According to r2SCAN meta-GGA, HfTaNbC3 in P3m1 (+2.4% biaxial strain in the (11-20) plane, other dimensions held) has an average DOS within approximately ±0.2 eV of the Fermi level of 0.279 states/eV per atom, a Drude ħω_p (rms average over x, y and z) of 5.414 eV, a ⟨ρλ⟩ (orientational average) of 12.34 10⁻¹⁶ Ω m² and a mean in-plane normal stress in the tension-positive convention of 15.62 GPa. At the evGW0@r2SCAN level, GaAlN2 in R3m (at 2 GPa) shows a computed band gap Eg of 4.59 eV. At the DFT (PBEsol) level, Ta3MoGeP3 in Amm2, No. 38 (remark: without LO-TO splitting) shows a top zone-centre optical mode of 398 cm⁻¹. According to DFT (PBEsol), LiCu3SSe in P3m1, No. 156 (remark: without LO-TO splitting) has a top zone-centre optical mode of 421 cm⁻¹. According to PBEsol+SOC, the Cr-Co compound CrCo2 in P6_3/mmc, No. 194 has an average DOS within approximately ±0.2 eV of the Fermi level of 1.101 states/eV per atom. According to PET-MAD-S 1.6 (machine-learned potential), Fr2NbOF5 in I4mm, No. 107 (uniaxially strained by -3% along [100]) has a volume per atom of 23.6 A^3/atom. At the HSE12s level, the Ag-Zn-Ga compound Ag2ZnGa2 in P-3m1, No. 164 shows a computed band gap Eg of 0.00 eV. At the r2SCAN meta-GGA level, Hg5Se4Te in R3m shows a cell length a of 4.428 Å, a length of lattice vector c of 54.25 Å, a D_calc of 7.822 g/cm³ and a ⟨dNN⟩ of 2.689 Å. At the SevenNet-0 (machine-learned potential) level, BaYNO in P4/mmm, No. 123 shows a volume per atom of 18.6 A^3/atom. At the HSE06 hybrid DFT level, La2PtAu in P4/mmm shows a computed band gap Eg of 0.00 eV. At the DFT-LDA level, the Al-Sc-Zn compound Al2ScZn in F-43m, No. 216 shows a formation energy per atom of -0.18 eV/atom. At the DFT (PBEsol) level, ZrHf2SSe5 in P3m1 shows a computed lowest direct bandgap of 1.070 eV. At the HSE06 hybrid DFT level, platinum cadmium boride (Pt2CdB) in P-3m1, No. 164 shows an average DOS within approximately ±0.2 eV of the Fermi level of 0.202 states/eV per atom and an average band velocity magnitude at EF of 7.545 10⁵ m/s. At the GFN1-xTB (tight binding) level, Sn4Si3C in P3m1, No. 156 (+2.25% biaxial strain in (0001), no Poisson relaxation) (remark: without LO-TO splitting) shows a top zone-centre optical mode of 538 cm⁻¹. According to DFT (PBEsol), BaLa2ZnSe5 in I4/mcm (remark: without LO-TO splitting) has a top zone-centre optical mode of 261 cm⁻¹. According to r2SCAN meta-GGA, the Sr-Sn compound Sr2Sn in Fm-3m, No. 225 has a lowest q = 0 optical phonon frequency ν_opt (minus sign if imaginary) of 110.0 cm⁻¹, a κl,avg (300 K) of 3.772 W/m-K and an isotopically pure lattice thermal conductivity κ_pure at 300 K, averaged over x, y and z of 3.852 W/m-K.